First-principles data

Formula & Symmetry & System & Method & Remark & Result \\
\hline
cubic tetranickel nitride & - & - & PBE & without LO-TO splitting & highest optical phonon frequency at Γ 527 cm-1 \\
IrMn & C2/m, #12 & -0.75% biaxial strain in the (001) plane & PBEsol & - & electronic DOS in a window of about ±0.4 eV centered on the Fermi energy 0.933 states/eV per atom; largest atomic spin magnetic moment 2.455 Bohr magnetons; elastic strain energy 2.398 meV per atom; mean in-plane stress (negative in compression) -3.662 GPa \\